compound	case	method	remark	(0/-1) charge transition level above the a-ZrO₂ VBM [eV]
hydrogen interstitial near the heterointerface of an amorphous ZrO₂ film on amorphous Al₂O₃	4.2 Å into the amorphous ZrO2 from interface 2, bonded to 1 O at charge +1, bonded to 2 Zr at charge -2	r2SCAN	one site in one model; a metastable level in HSE06; the H stays a proton, with its electrons on the stack's own atoms; the same calculation in HSE06 missed its lab check	1.82